compound, space group, functional, remark, energy of formation [eV per atom], lab value
rubidium manganese trichloride, #127, WC, not the ground state; doubtful: it includes the strain energy of another functional's geometry, -1.44, "RbMnCl3 (hexagonal, hexagonal BaTiO3 type, P63/mmc): formation enthalpy -224.7 kcal/mol (298 K, solution calorimetry)"
BCo6Sn2, #225, DFT-r2SCAN, -, 0.06, -
magnesium germanium nitride, #122, revTPSS, doubtful: it includes the strain energy of another functional's geometry, -0.63, -
Bi3SbSe6, #11, MACE-MPA-0 (machine-learned potential), -, -0.36, -
CoMn2Ni8Pt, #10, MACE-MPA-0 (machine-learned potential), -, -0.07, -
LaRh2CoGa4, R-3m, DFT-r2SCAN, -, -0.62, -
CMo2NTa2, #164, DFT-r2SCAN, -, -0.43, -
ordered Hf0.5Zr0.5Se3, #2, PET-MAD-S 1.6 (machine-learned potential), doubtful: it includes the strain energy of another functional's geometry, -1.20, -